Task: estimate the LDA result for Sn substituting for In in Al3In [R-3m] (under -1.5% of biaxial strain in the (111) plane, 11.1% Sn).
Answer: density of states N(E) averaged over approximately EF ± 0.4 eV 0.433 states/eV per atom

Q: What does PBEsol give for a neutral Si antisite on the C site in Ge3Si2C [P3m1] (24-atom cell)?
A: The density of states N(E) averaged over approximately EF ± 0.4 eV is 0.130 states/eV per atom.